Simulation summary

Task: estimate the ωB97M-V/SMD//B3LYP-D4 result for the first transition state in the aqueous cleavage of the Ge-Ge bond of Ge(GeH3)(OH)2-GeH3 (a cluster model of germanium) by water (helped by ethylenediamine) (3 further explicit waters, etchant at 1 mol/L, associative path; at this point: Ge-O forms and H transfer).
Answer: Wiberg bond index (WBI) for the Ge-Ge bond to the departing group 0.93, intrinsic atomic orbital partial charge on the central germanium atom 0.90 e, leaving-germanium IAO charge 0.26 e and bond order (Wiberg) of the nascent Ge–O bond 0.32

Q: What does DD-RSH-CAM give for interstitial W in HfO2 (space group Pca21) (remark: a lower state may be missing; this method missed its lab check on levels)?
A: The emission linewidth at room temperature for electron capture by the +4 charge state is 0.69 eV.

Task: estimate the HSE06 result for S$_\text{Se}$ in alpha-GeSe.
Answer: only stable charge state q 0.00 e

Task: estimate the harmonic transition-state theory on r2SCAN+rVV10//rev-vdW-DF2 result for the decomposition HN(CH$_3$)$_2$* → N(CH$_3$)$_2$* + H* over Ni-terminated δ-Ni$_2$Si(100), indexed with b < a < c (remark: the same calculation in rev-vdW-DF2 missed its lab check on barriers).
Answer: log10 of the forward rate constant in s⁻¹ at 200 °C -2.2, log10 of the forward rate constant in s⁻¹ at 300 °C 0.3, log10 of the forward rate constant in s⁻¹ at 400 °C 2.1, lg(k$_{rev}$/s⁻¹) at 300 °C, site-normalised, unit coverages 2.7 and reactive sticking coefficient at 300 °C (log10) -2.3

Task: estimate the r2SCAN+rVV10 result for a parallel bilayer of InSe in AbbA BccB stacking (at +1% biaxial strain, sites lettered from the bottom, anions in capitals) (remark: not checked against measurements).
Answer: valence-band maximum (VBM) energy referenced to the upper vacuum level, at a fraction 0.15 of the path from Γ to K -5.884 eV, proportion of the valence-band-edge state localised in layer 1 from the bottom 51 %, proportion of the valence-band-edge state localised in layer 2 from the bottom 49 %, E$_{CBM}$(Γ) − E$_{vac}$ (top side) -4.538 eV, share of the CBM partial charge density in layer 1 from the bottom 48 % and share of the CBM partial charge density in layer 2 from the bottom 52 %

Q: What does HSE06 give for wz-AlN:Mg,V with 8.33% Mg and 4.17% V as percentages of all cation sites (fully relaxed, single Al$_{42}$Mg$_4$V$_2$N$_{48}$ SQS) (remark: this method missed its lab check)?
A: The theoretical energy gap (counting any defect levels) is 2.98 eV.

Task: estimate the RPBE + a Boltzmann size-effect model result for hexagonal Pd$_2$Si (monocrystalline, zero surface specularity, mean over crystallographic orientations) (remark: not checked against measurements; its bulk resistivity comes from a calculation that missed its lab check; the phonons aren't converged).
Answer: square-wire resistivity at 295 K and 5 nm linewidth 63.1 μΩ cm, square-wire resistivity at 295 K and 10 nm linewidth 43.5 μΩ cm, square-wire resistivity at 295 K and 20 nm linewidth 33.7 μΩ cm and square-wire resistivity at 295 K and 50 nm linewidth 28.1 μΩ cm

Q: What does ωB97M-V/SMD//B3LYP-D4 give for the second transition state in the aqueous cleavage of the Si-N bond of SiH(OH)2-NHSiH3 (a cluster model of silicon nitride) by HF2⁻ (3 further explicit waters, etchant at 1 mol/L, associative path; at this point: 2 H transfers)?
A: The bond order (Wiberg) of the Si–N linkage to the departing fragment is 0.59, the intrinsic atomic orbital partial charge on the central silicon atom is 1.62 e and the leaving-nitrogen IAO charge is -1.09 e.

Task: estimate the optB88-vdW//rev-vdW-DF2 result for Rh(CH3C(O)CHC(CH2)O)(C2H4)2 adsorbed on Rh(111) precovered with 23.5 B per nm² (1.57 nm² cell) (remark: the same calculation in rev-vdW-DF2 missed its lab check on clean surfaces; the surface itself rearranges; the layer rearranges into a lower form than its reference; the search may have missed a lower arrangement of the layer; it binds differently on the clean surface).
Answer: adsorption energy difference from the bare surface (positive if weaker) -1.26 eV

Q: What does r2SCAN+rVV10 give for one Na atom on free-standing monolayer 1H-WSe2 with one Se vacancy in the upper face (where it lands from below)?
A: The net Bader charge of Na is 0.90 e, the Hirshfeld moment on Na is 0.00 μB, the net magnetic moment (spin) is 1 μB and the nearest-neighbour Na–Se distance is 2.85 angstrom.

Q: What does HSE06 give for P on Si's site in ZrSiO4 (space group I41/amd) (in its lowest form at each charge) (remark: not checked against measurements)?
A: The lowest eigenvalue of the elastic dipole tensor in charge state +1, with the Fermi level at the VBM (positive for lattice expansion) is -5.5 eV, the intermediate principal value of the elastic dipole tensor (positive = expansive) for charge state +1, Fermi level at the VBM is -1.5 eV and the largest eigenvalue of the defect force-dipole tensor at charge +1, with the Fermi level at the valence band edge (positive when the defect expands the lattice) is -1.5 eV.

Task: estimate the HSE06 on r2SCAN geometries result for a Zn atom (bonded to 4 O; 2.53 Å from the defect) at interstitial H (charge -1; as a hydroxyl; nearest metals Zn at 2.3 Å, Zn at 2.5 Å, Zn at 2.6 Å, In at 2.7 Å and Ga at 3.3 Å) in amorphous InGaZnO4 (remark: such values missed their lab check; a learned potential made the glass; it may ionize in a larger cell; metals trap two of the electrons, and in HSE06 such forms are almost never as stable as charge +1).
Answer: ⁶⁷Zn quadrupole coupling constant (C_Q) -15.5 MHz

Task: estimate the r2SCAN-D4//ωB97X-D3(BJ) result for the gas-phase dissociative electron attachment e⁻ + HfCp2(OMe) → HfCp(OMe) + Cp⁻ (remark: not checked against measurements).
Answer: thermochemical onset at 0 K 2.68 eV

Q: What does optB86b-vdW on r2SCAN geometries give for Ti$_\text{Si}$ in MoSi$_2$ (space group #139) (remark: not checked against measurements; may not be converged with the cell's size)?
A: The Ti impurity formation energy, referenced to bulk Ti and bulk Si is 0.81 eV.

Task: estimate the HSE06 on r2SCAN+rVV10 geometries result for an antiparallel bilayer of CdI2-type ZnCl2 on H-MoTe2 in AbA BaC stacking (stacking listed bottom to top, anions in uppercase, layers strained to a common in-plane lattice constant) (remark: not checked against measurements).
Answer: K-point valence band edge referenced to the upper vacuum level -5.086 eV, proportion of the valence-band-edge state localised in layer 1 from the bottom 100 %, proportion of the valence-band-edge state localised in layer 2 from the bottom 0.00 %, conduction band minimum at K relative to the top vacuum level -3.551 eV, share of the CBM partial charge density in layer 1 from the bottom 100 % and share of the CBM partial charge density in layer 2 from the bottom 0.00 %

Q: What does r2SCAN+rVV10 give for Te(tBu)2 adsorbed on bare Cu(111) (coverage 0.67 per nm², intact) (remark: this method missed its lab check)?
A: The adsorption energy E$_{ads}$ (negative = exothermic) is -1.66 eV.

Q: What does ωB97M-V/C-PCM//B3LYP-D4 give for the aqueous oxidation of the Si-Si bond of Si(AsH2)(SiH3)(OH)-SiH3 (a cluster model of silicon with arsenic) by H2O2 (extra explicit H2O: 3, etchant: 1 mol/L, reaction type: multistep oxidation) (remark: this method missed its lab check; the change with temperature is unreliable)?
A: The log₁₀(k$_{TST}$/s⁻¹) per bond (80 °C, [etchant] = 1 M) is -5.1.

Task: estimate the rev-vdW-DF2//r2SCAN+rVV10 result for the reaction Mo* + CO(g) → Mo(CO)(g) at the added Mo atom (originally bonded to 4 Mo) on Mo(110) with an adatom (1.75 nm² cell) (remark: not checked against measurements).
Answer: overall reaction energy, normalised to the number of atoms removed 4.74 eV

Task: estimate the r2SCAN+rVV10 result for the etch step (*O)3Si(OCH3) + H2O(g) → (*O)3Si(OH) + CH3OH(g) (H2O replacing OCH3) on α-cristobalite SiO2(101) with 4.9 single silanols per nm² (1.63 nm² cell).
Answer: newly formed Si–O bond distance in the product state 1.63 angstrom

Task: estimate the TASK on r2SCAN geometries result for heavily doped GaAs (F-43m) with 3.7% substitution of As by Si ([Si] = 8.1×10²⁰ cm⁻³) (neutral dopants on a regular lattice, r2SCAN cell of the dopant-free crystal, SOC off) (remark: not checked against measurements).
Answer: change in VBM energy due to doping, with the host atom cores as reference 0.141 eV, spectral weight P$_{Km}$(k) of the valence band edge state 94 %, silicon character of the valence band edge 5.1 %, conduction-band shift ΔE$_c$ relative to the undoped crystal, aligned at the host cores 0.092 eV, unfolded weight at the conduction band edge E$_c$ 93 % and projection of the CBM state onto Si 0.4 %

Q: What does r2SCAN+rVV10 give for wurtzite AlN carrying Be on the cation sublattice at 4.17% site occupancy and O on the anion sublattice at 4.17% site occupancy (zero stress, single Al$_{46}$Be$_2$N$_{46}$O$_2$ SQS, monodomain state) (remark: not checked against measurements)?
A: The elastic constant C$_{11}$ is 393 GPa, the elastic constant C$_{12}$ is 134 GPa, the elastic constant C$_{13}$ is 105 GPa, the elastic constant C$_{33}$ is 380 GPa and the elastic constant C$_{44}$ is 120 GPa.

Task: estimate the scalar-relativistic r2SCAN result for an isolated Kr⁰–Zr⁰ atom pair (most stable electronic state found within the spin-unrestricted approach).
Answer: number of spin-up minus spin-down electrons with the atoms 0.7 Å apart 0.00, number of spin-up minus spin-down electrons with the atoms 0.8 Å apart 0.00, number of spin-up minus spin-down electrons with the atoms 0.9 Å apart 0.00, number of spin-up minus spin-down electrons with the atoms 1 Å apart 0.00, number of spin-up minus spin-down electrons with the atoms 1.1 Å apart 0.00 and number of spin-up minus spin-down electrons with the atoms 1.2 Å apart 2

Q: What does DD-r2SCAN + one-dimensional multiphonon theory with HSE06 coupling give for As$_\text{Si}$ in β-N$_4$Si$_3$ (space group #176) (overall spin moment 0 μB when the defect charge is -1, 1 μB when it is -2) (remark: it has rearranged away from the named sites; one charge is never the lowest (negative U); the carrier changes its orbital on the way; from an extrapolated curve; depends on where the coupling is taken; such values missed their lab check badly, and real capture can be far faster)?
A: The σ$_n$(T = 300 K) for direct multiphonon capture of an electron at a defect of charge -1 is 3.5e-18 cm².

Task: estimate the B3LYP-D4/C-PCM result for the oxidative reaction between the HO$_2$⁻ ion and the Si–H bond of Si(SiH$_3$)(SnH$_3$)(OH)–H (model cluster for SiGeSn) in aqueous medium (extra explicit H2O: 3, etchant: 1 mol/L, reaction type: multistep oxidation) (remark: this method missed its lab check).
Answer: increase in Gibbs energy at 25 °C across the pair of points setting the barrier in ωB97M-V 67.6 kJ/mol

Q: What does RPBE//rev-vdW-DF2 give for AlBrCl$_2$/Al$_3$Ta(110) (Al-terminated) (remark: the same calculation in rev-vdW-DF2 missed its lab check)?
A: The E$_{ads}$ (negative if bound) is -1.47 eV and the ΔE$_{form}$ (ref. Al(s), HBr(g), HCl(g), H$_2$(g)) is -4.36 eV.

Task: estimate the HSE06 on r2SCAN geometries result for an In atom (bonded to 5 O; to 6 O without the defect; 2.54 Å from the defect) at an O vacancy (charge +2; the missing O was bonded to 4 In; nearest metals In at 2.3 Å, In at 2.5 Å, In at 2.5 Å, In at 2.6 Å and In at 3.1 Å) in amorphous form of In$_2$O$_3$ (remark: such values missed their lab check, which had only other elements; a learned potential made the glass).
Answer: ¹¹⁵In quadrupolar coupling constant C_Q 221 MHz

Q: What does optB88-vdW//rev-vdW-DF2 give for dissociation of adsorbed cyclo[C(CH$_2$CH$_3$)CCHCHCH] into cyclo[C(CHCH$_3$)CCHCHCH]* and H* on Ru(10-15) (remark: the same calculation in rev-vdW-DF2 missed its lab check)?
A: The barrier height from the adsorbed reactant to the transition state is 0.51 eV.

Task: estimate the B2GP-PLYP-D3(BJ)//ωB97X-D3(BJ) result for the gas-phase ion-pair formation e⁻ + Fe(C4H6)(CO)2 → Fe(C4H6)(CO)⁻ + CO⁺ + e⁻ (ligand: butadiene) (remark: not checked against measurements; a ground state's spin is unsure; spin-contaminated).
Answer: thermochemical onset at 0 K 15.02 eV

Q: What does r2SCAN+rVV10 give for an R-type H-MoTe$_2$ homobilayer with AbA BcB registry (layers pressed together at 2 GPa, registry given from bottom to top, anions as capital letters) (remark: not checked against measurements)?
A: The interlayer separation measured between the facing planes of atoms is 3.302 angstrom, the potential step ΔV (upper minus lower vacuum) is -80.7 mV, the interlayer shear mode frequency in the rigid-layer approximation is 19.8 cm^-1, the rigid-layer LBM frequency is 32.3 cm^-1, the valence band splitting at the K point (top two bands) is 95 meV and the average electrostatic potential at the top-layer atoms relative to the bottom-layer atoms is -76.7 mV.

Task: estimate the HSE06 result for the Vac$_\text{P}$-Vac$_\text{Ga}$ associate in GaP (charge -3, spin 1/2, about Cs symmetry, nucleus: Ga with 4 P at 2.35 to 2.37 Å, 3.98 Å from the atom with the most spin) (remark: the isotropic part lacks core polarization).
Answer: ⁶⁹Ga isotropic hyperfine coupling 126 MHz and ⁶⁹Ga anisotropic hyperfine parameter b (A∥ = a + 2b) 5.56 MHz

Task: estimate the scalar-relativistic CCSD(T) result for an isolated pair of neutral Ar and Pt atoms (lowest electronic state found, classical scattering by the repulsive part of the potential, by centre-of-mass energy) (remark: not checked against measurements).
Answer: diffusion cross-section Q⁽¹⁾ at E = 100 eV 4.20 Å², diffusion cross-section Q⁽¹⁾ at E = 300 eV 2.66 Å², diffusion cross-section Q⁽¹⁾ at E = 1000 eV 1.47 Å² and diffusion cross-section Q⁽¹⁾ at E = 3000 eV 0.761 Å²

Q: What does ωB97M-V//r2SCAN+rVV10 give for the reaction HfCp(OMe)3 → Hf(C5H5)(OMe)2* + OMe* (HfCp(OMe)3 = (cyclopentadienyl)trimethoxohafnium) on a-Al$_2$O$_3$ (7.2 OH/nm²) (cell footprint 1.11 nm²) (remark: r2SCAN+rVV10 missed its lab check on barriers; a lower path may exist; crowded by its periodic images; one patch of a glass that a learned potential made; the slab has a lower form)?
A: The energy barrier with respect to the adsorbed state is 0.36 eV and the apparent activation energy relative to the separated reactants is -1.75 eV.